First-principles data

According to r²SCAN, L10 CoNi in P4/mmm has a bulk modulus B of 224 GPa.

According to r²SCAN+U, elpasolite Rb2KCrF6 has a bulk modulus B of 43 GPa.

At the r²SCAN+rVV10 level, Ca6Bi2AsP in P21/c shows a bulk modulus B of 40 GPa.

According to r²SCAN+rVV10, La3Sb2Se in P-3m1 has a bulk modulus B of 62 GPa.

At the r²SCAN+rVV10 level, Rb3Os2Br9 in P63/mmc, hexagonal shows a bulk modulus B of 18 GPa.

At the r²SCAN level, C14 NdRe2 shows a bulk modulus B of 195 GPa.

At the r²SCAN level, Ca6AuIn2 in P42/mnm, tetragonal shows a bulk modulus B of 31 GPa.

At the r²SCAN level, Lu3Ni6Si2 in Im-3m, cubic shows a bulk modulus B of 140 GPa.

At the r²SCAN level, CoNi3 in Cmmm shows a bulk modulus B of 219 GPa.

According to r²SCAN, LaNi3Zn2 in P6/mmm has a bulk modulus B of 121 GPa.

At the r²SCAN level, Ca2Pd2Sn in C2/c, monoclinic shows a bulk modulus B of 66 GPa.

According to r²SCAN+rVV10, Y6Sn2SbSe3 in C2/m, monoclinic has a bulk modulus B of 67 GPa.

According to r²SCAN, Bi4ZnO9 in P2/c has a bulk modulus B of 87 GPa.

At the r²SCAN level, Zr4PdGe in P4/mcc, tetragonal shows a bulk modulus B of 127 GPa.

According to r²SCAN+rVV10, C4H12BN in P-1 has a bulk modulus B of 12 GPa.

At the r²SCAN level, Cu3Zn5 in P4/mmm, tetragonal shows a bulk modulus B of 124 GPa.

According to r²SCAN, La5AuAl19 in I4mm has a bulk modulus B of 77 GPa.

At the r²SCAN level, Ba3(CO3)Cl4 in Pnma, orthorhombic shows a bulk modulus B of 35 GPa.

At the r²SCAN level, ordered HfCoIrIn0.5Ga0.5 in P-4m2, tetragonal shows a bulk modulus B of 190 GPa.

According to r²SCAN, MnCoCuZn in F-43m, cubic has a bulk modulus B of 141 GPa.

At the r²SCAN level, MgPtGa2 in Cmcm, orthorhombic shows a bulk modulus B of 106 GPa.

At the r²SCAN+U level, huntite-type yttrium iron borate in R32, rhombohedral shows a bulk modulus B of 182 GPa.

At the r²SCAN level, ThNi2B2C in I4/mmm, tetragonal shows a bulk modulus B of 202 GPa.

At the r²SCAN level, Pb3Ga10GeO20 in C2/m, monoclinic shows a bulk modulus B of 111 GPa.